First-principles data

CuScO₂ doped to 10^19.98 cm⁻³ with magnesium, grown at 350 °C in 10^−0.5 bar of hydrogen with anion and copper shares of 0.7 and 1 respectively, and subsequently annealed at 350 °C; HSE06 with PBEsol spin-orbit and vibrational shifts (remark: hydrogen from H2 or its compound with the anion, whichever gives it the lower chemical potential); acceptor energy level: 0.256 eV
WSe2, doped with 10^20.52 cm⁻³ Nb, grown at 1100 °C with anion share 0.65 and 10^0 bar of hydrogen, annealed at 1050 °C; HSE06 with PBEsol spin-orbit shift; acceptor energy level: 0.139 eV
GaP, doped with 10^19 cm⁻³ Be, grown at 1000 °C with anion share 0.58; HSE (33% exact exchange) with charged-cell correction; acceptor energy level: 0.0392 eV
GaN–5% AlN solid solution with 10^16.65 cm⁻³ Mg doping, grown at 1050 °C (anion share 1); VASP (PBEsol); acceptor energy level: 0.219 eV